## Ir_Ni defect 3.8 Å beneath the Si-terminated (111) surface of NiSi$_{2}$
rev-vdW-DF2 results
perpendicular height of iridium measured from the outermost atoms of the clean surface: -3.78 angstrom
Δr(Ir) relative to the lattice site: 0.03 angstrom
nearest Ir–Si separation: 2.43 angstrom
net charge on iridium (Bader partitioning): -2.10 e
maximum displacement of the host atoms: 0.14 angstrom

## Ir in place of one Si atom 3.0 Å below the Co/Si-terminated CoSi(100) surface
rev-vdW-DF2 results
perpendicular height of iridium measured from the outermost atoms of the clean surface: -2.96 angstrom
Δr(Ir) relative to the lattice site: 0.03 angstrom
nearest Ir–Co separation: 2.48 angstrom
nearest Ir–Si separation: 2.55 angstrom
net charge on iridium (Bader partitioning): -0.76 e
maximum displacement of the host atoms: 0.31 angstrom